Simulation summary

With RPBE on r²SCAN+rVV10 geometries, we obtain for a short-circuited TiN(111)/Hf$_{0.5}$Zr$_{0.5}$O$_{2}$(001)/TiN(111) capacitor with a polar Pca2_1 film and Ti-terminated electrodes (8 cation planes thick, ordered alloy, rock-salt TiN strained to fit the film, abrupt single-domain model, polarization counted from cubic fluorite, with V in place of all the outermost cations and 1/2 O added for each outermost cation at its top interface, polarized away from the top interface) (remark: the same calculation in HSE06 missed its lab check; some inner layers became distorted; sensitive to spin) a Φ$_{n}$ (P pointing away from the interface) of 1.98 eV, an n-type Schottky barrier with polarisation pointing towards the interface of 0.48 eV, a p-type SBH (polarization away from the interface) of 2.18 eV and a p-type Schottky barrier with polarisation pointing towards the interface of 3.68 eV.
Calculations on a slab of Pca2_1 Hf$_{0.5}$Zr$_{0.5}$O$_{2}$(111) in contact on both sides with the (111) surface of short-circuited iridium electrodes (6 cation planes thick, ordered alloy, fcc Ir strained to fit the film, abrupt single-domain model, polarization counted from cubic fluorite, with 1/2 F added for each outermost cation at its top interface, polarized toward the top interface) with HSE06 band edges on the r²SCAN+rVV10 line-up (remark: this method missed its lab check) yield a Φ$_{n}$ (P pointing away from the interface) of 2.63 eV, an n-type Schottky barrier with polarisation pointing towards the interface of 2.90 eV, a p-type SBH (polarization away from the interface) of 3.17 eV and a p-type Schottky barrier with polarisation pointing towards the interface of 2.90 eV.
Calculations on a slab of Pca2_1 Hf$_{0.5}$Zr$_{0.5}$O$_{2}$(111) in contact on both sides with the (111) surface of short-circuited rhodium electrodes (6 cation planes thick, ordered alloy, fcc Rh strained to fit the film, abrupt single-domain model, polarization counted from cubic fluorite, with 1/2 O added for each outermost cation at its top interface, polarized toward the top interface) with HSE06 band edges on the r²SCAN+rVV10 line-up (remark: this method missed its lab check) yield a Φ$_{n}$ (P pointing away from the interface) of 2.62 eV, an n-type Schottky barrier with polarisation pointing towards the interface of 3.26 eV, a p-type SBH (polarization away from the interface) of 3.14 eV and a p-type Schottky barrier with polarisation pointing towards the interface of 2.50 eV.
With PBEsol on r²SCAN+rVV10 geometries, we obtain for a ferroelectric Pca2_1 ZrO$_{2}$(001) film sandwiched between Mo(110) electrodes under short-circuit conditions (8 cation planes thick, bcc Mo strained to fit the film, abrupt single-domain model, polarization counted from cubic fluorite, with 1/2 O added and 1/2 H added for each outermost cation at its top interface, polarized away from the top interface) (remark: the same calculation in HSE06 missed its lab check) a Φ$_{n}$ (P pointing away from the interface) of 1.02 eV, an n-type Schottky barrier with polarisation pointing towards the interface of 1.15 eV, a p-type SBH (polarization away from the interface) of 2.81 eV and a p-type Schottky barrier with polarisation pointing towards the interface of 2.68 eV.
With r²SCAN+rVV10, we obtain for a short-circuited RuO$_{2}$(100)/Hf$_{0.5}$Zr$_{0.5}$O$_{2}$(001)/RuO$_{2}$(100) capacitor with a polar Pca2_1 film and O-terminated electrodes (8 cation planes thick, ordered alloy, rutile RuO2 strained to fit the film, abrupt single-domain model, polarization counted from cubic fluorite, with 1/2 N added for each outermost cation at its top interface, polarized away from the top interface) (remark: the same calculation in HSE06 missed its lab check; sensitive to spin) a Φ$_{n}$ (P pointing away from the interface) of 3.40 eV, an n-type Schottky barrier with polarisation pointing towards the interface of 2.06 eV, a p-type SBH (polarization away from the interface) of 1.18 eV and a p-type Schottky barrier with polarisation pointing towards the interface of 2.52 eV.
With r²SCAN+rVV10, we obtain for a shorted capacitor of tetragonal (P4mm) KNbO3 (001) between Fe(001) electrodes (17 cation planes thick, ending in NbO2, bcc Fe strained to fit the film, abrupt single-domain model) (remark: the same calculation in HSE06 missed its lab check; sensitive to the k-mesh; carriers spilled into the film in r2SCAN+rVV10, so barriers and fields reflect a pinned band edge, not the interface) a Φ$_{n}$ (P pointing away from the interface) of 0.41 eV, an n-type Schottky barrier with polarisation pointing towards the interface of -0.45 eV, a p-type SBH (polarization away from the interface) of 1.56 eV and a p-type Schottky barrier with polarisation pointing towards the interface of 2.43 eV.
Calculations on a short-circuited Mo(110)/wurtzite Al$_{0.75}$Y$_{0.25}$N(0001)/Mo(110) capacitor (8 cation planes thick, ordered alloy with zigzag chains of the rarer cation, bcc Mo strained to fit the film, single domain) with r²SCAN+rVV10 (remark: the same calculation in HSE06 missed its lab check; the electrode is strained by up to 5.1%; an interface reacted) yield a Φ$_{n}$ (P pointing away from the interface) of 0.86 eV, an n-type Schottky barrier with polarisation pointing towards the interface of 1.59 eV, a p-type SBH (polarization away from the interface) of 2.44 eV and a p-type Schottky barrier with polarisation pointing towards the interface of 1.70 eV.
With r²SCAN+rVV10, we obtain for a short-circuited IrO$_{2}$(100)/Hf$_{0.5}$Zr$_{0.5}$O$_{2}$(001)/IrO$_{2}$(100) capacitor with a polar Pca2_1 film and O-terminated electrodes (8 cation planes thick, ordered alloy, rutile IrO2 strained to fit the film, abrupt single-domain model, polarization counted from cubic fluorite, with 1 O added for each outermost cation at its top interface, polarized away from the top interface) (remark: the same calculation in HSE06 missed its lab check; the film became distorted at an interface) a Φ$_{n}$ (P pointing away from the interface) of 3.88 eV, an n-type Schottky barrier with polarisation pointing towards the interface of 1.84 eV, a p-type SBH (polarization away from the interface) of 0.75 eV and a p-type Schottky barrier with polarisation pointing towards the interface of 2.79 eV.
Calculations on a ferroelectric Pca2_1 Hf$_{0.5}$Zr$_{0.5}$O$_{2}$(001) film sandwiched between W(110) electrodes under short-circuit conditions (8 cation planes thick, ordered alloy, bcc W strained to fit the film, single domain, polarization counted from cubic fluorite, with Ga in place of all the outermost cations and 1/2 O removed for each outermost cation at its top interface, polarized toward the top interface) with RPBE on r²SCAN+rVV10 geometries (remark: the same calculation in HSE06 missed its lab check; an interface reacted) yield a Φ$_{n}$ (P pointing away from the interface) of 1.37 eV, an n-type Schottky barrier with polarisation pointing towards the interface of 1.70 eV, a p-type SBH (polarization away from the interface) of 2.77 eV and a p-type Schottky barrier with polarisation pointing towards the interface of 2.45 eV.
With LDA on r²SCAN+rVV10 geometries, we obtain for a ferroelectric Pca2_1 ZrO$_{2}$(111) film sandwiched between Ru(0001) electrodes under short-circuit conditions (6 cation planes thick, hcp Ru strained to fit the film, abrupt single-domain model, polarization counted from cubic fluorite, with 1 O added for each outermost cation at its top interface, polarized away from the top interface) (remark: the same calculation in HSE06 missed its lab check) a Φ$_{n}$ (P pointing away from the interface) of 2.07 eV, an n-type Schottky barrier with polarisation pointing towards the interface of 1.62 eV, a p-type SBH (polarization away from the interface) of 1.71 eV and a p-type Schottky barrier with polarisation pointing towards the interface of 2.16 eV.
With LDA on r²SCAN+rVV10 geometries, we obtain for a wurtzite ZnO(0001) slab between two WSi$_{2}$(110) contacts held at equal potential (8 cation planes thick, tetragonal WSi2 strained to fit the film, abrupt single-domain model) (remark: the same calculation in HSE06 missed its lab check; the electrode is strained by up to 5.8%; carriers spilled into the film in r2SCAN+rVV10, so barriers and fields reflect a pinned band edge, not the interface) a Φ$_{n}$ (P pointing away from the interface) of -0.91 eV, an n-type Schottky barrier with polarisation pointing towards the interface of 0.00 eV, a p-type SBH (polarization away from the interface) of 1.67 eV and a p-type Schottky barrier with polarisation pointing towards the interface of 0.75 eV.
With HSE06 band edges on the r²SCAN+rVV10 line-up, we obtain for an MFM capacitor at 0 V (ferroelectric: tetragonal P4mm KNbO$_{3}$ (001), both electrodes: Ir (001)) (16 cation planes thick, ending in NbO2 below and KO above, fcc Ir strained to fit the film, abrupt single-domain model, polarized toward the top interface) (remark: this method missed its lab check; sensitive to the k-mesh; a band edge is near the Fermi level in r2SCAN+rVV10, so carriers may spill into the film) a Φ$_{n}$ (P pointing away from the interface) of 0.47 eV, an n-type Schottky barrier with polarisation pointing towards the interface of 0.24 eV, a p-type SBH (polarization away from the interface) of 2.44 eV and a p-type Schottky barrier with polarisation pointing towards the interface of 2.67 eV.
With PBEsol with a finer k-mesh on r²SCAN+rVV10 geometries, we obtain for a short-circuited Mo(110)/wurtzite Al$_{0.67}$Sc$_{0.33}$N(0001)/Mo(110) capacitor (8 cation planes thick, ordered alloy with zigzag chains of the rarer cation, bcc Mo strained to fit the film, abrupt single-domain model, with 1 N removed and 1 O added for each outermost cation at its top interface, polarized toward the top interface) (remark: the same calculation in HSE06 missed its lab check) a Φ$_{n}$ (P pointing away from the interface) of 0.65 eV, an n-type Schottky barrier with polarisation pointing towards the interface of 0.66 eV, a p-type SBH (polarization away from the interface) of 2.06 eV and a p-type Schottky barrier with polarisation pointing towards the interface of 2.05 eV.
Calculations on a ferroelectric Pca2_1 HfO$_{2}$(111) film sandwiched between Ru(0001) electrodes under short-circuit conditions (6 cation planes thick, hcp Ru strained to fit the film, abrupt single-domain model, polarization counted from cubic fluorite, with 1 O removed for each outermost cation at its top interface, polarized toward the top interface) with PBEsol with a finer k-mesh on r²SCAN+rVV10 geometries (remark: the same calculation in HSE06 missed its lab check) yield a Φ$_{n}$ (P pointing away from the interface) of 1.69 eV, an n-type Schottky barrier with polarisation pointing towards the interface of 1.39 eV, a p-type SBH (polarization away from the interface) of 2.63 eV and a p-type Schottky barrier with polarisation pointing towards the interface of 2.94 eV.
Calculations on a shorted capacitor of tetragonal (P4mm) BaTiO3 (001) between Pt(001) electrodes (17 cation planes thick, ending in BaO, fcc Pt strained to fit the film, abrupt single-domain model, with Pb in place of all the outermost cations at its top interface, polarized away from the top interface) with RPBE on r²SCAN+rVV10 geometries (remark: the same calculation in HSE06 missed its lab check) yield a Φ$_{n}$ (P pointing away from the interface) of 0.72 eV, an n-type Schottky barrier with polarisation pointing towards the interface of 0.98 eV, a p-type SBH (polarization away from the interface) of 1.20 eV and a p-type Schottky barrier with polarisation pointing towards the interface of 0.94 eV.
With PBEsol on r²SCAN+rVV10 geometries, we obtain for a slab of Pca2_1 Hf$_{0.5}$Zr$_{0.5}$O$_{2}$(111) in contact on both sides with the (111) surface of short-circuited platinum electrodes (6 cation planes thick, ordered alloy, fcc Pt strained to fit the film, abrupt single-domain model, polarization counted from cubic fluorite, with 1/2 O added and 1/2 H added for each outermost cation at its top interface, polarized away from the top interface) (remark: the same calculation in HSE06 missed its lab check; an electrode reconstructed) a Φ$_{n}$ (P pointing away from the interface) of 2.58 eV, an n-type Schottky barrier with polarisation pointing towards the interface of 2.08 eV, a p-type SBH (polarization away from the interface) of 1.44 eV and a p-type Schottky barrier with polarisation pointing towards the interface of 1.94 eV.